DFT results

Q: What does WC give for a neutral vacancy on the magnesium sublattice (VMg) in MgZnF4 (Cmmm, orthorhombic) (under -2% of biaxial strain in the (001) plane ({001} on the underlying tetragonal axes), 24-atom cell) (remark: doubtful: the moment doesn't fit the electron count, so bands are partly filled on this k-mesh)?
A: The net spin magnetic moment per cell is 1.411 μB and the max. atomic spin moment ms is 0.145 μB.

Task: estimate the PW91 result for the (010) face of Co2Ag2Al3 (Cm, monoclinic) (5.7 Å film) (remark: doubtful: it includes the strain energy of another functional's geometry).
Answer: specific surface energy 1.72 J/m^2

Q: What does DFT (PBEsol) give for Ti2TaNbSi8 (C222, orthorhombic)?
A: The volume per atom is 14.1 Å^3/atom.

Q: What does DFT (PBE) give for a (10-10) film of PdCrSb2 (about 7 Å thick, with Si for the outermost Sb)?
A: The total magnetic moment per atom is 0.78 μ_B/atom.